rhombohedral CsLaTe2 (R-3m), (11-20) surface plane, 9.4 Å film / GGA-PBEsol / surface formation energy 0.4 J/m^2
tetragonal Al2Te5 (I4/m) / r²SCAN / G_VRH 17.55 GPa / Hill-averaged Young's modulus 37.41 GPa / single-crystal elastic constant C11 34.60 GPa / single-crystal elastic constant C12 -9.03 GPa / single-crystal elastic constant C13 7.97 GPa / single-crystal elastic constant C33 63.83 GPa
hexagonal Zn7Al (P-6m2) / DFT-LDA / electronic density of states near the Fermi level (within about 0.4 eV) 0.223 states/eV per atom
TiTa2Ru5Al2 (P4/mmm) / r²SCAN / mean atomic volume 15 A^3/atom
tetragonal Pt4Cu (I4/m), (110) surface plane, 12.9 Å film / MS-B86bl / electronic density of states near the Fermi level (within about 0.2 eV) 1.324 states/eV per atom
hexagonal Ta4ZnGaC2 (P-6m2), (11-20) surface plane, 6.2 Å film / optB88-vdW / electronic density of states near the Fermi level (within about 0.2 eV) 0.607 states/eV per atom
rhombohedral SrPtO3 (R-3), (11-20) surface plane, 5.5 Å film / GGA-PBEsol / surface formation energy 1.1 J/m^2
tetragonal ZrNiGe (P4/nmm) / HSE / electronic density of states near the Fermi level (within about 0.4 eV) 0.351 states/eV per atom